Simulation summary

formula	symmetry	case	functional	result
CaSnB2S6	No. 148	-	DFT (r2SCAN)	square root of the c-axis mean-square displacement (MSD) of S at 298 K 0.148 Å; rms displacement of S perpendicular to c at 298 K 0.106 Å
Sb4Te3Se3	No. 8	hole carriers	HSE06 + SOC	maximum power factor divided by relaxation time at 300 K 18 ×10¹⁰ W/(m K² s); maximum power factor divided by relaxation time at 600 K 39 ×10¹⁰ W/(m K² s); maximum power factor divided by relaxation time at 900 K 54 ×10¹⁰ W/(m K² s)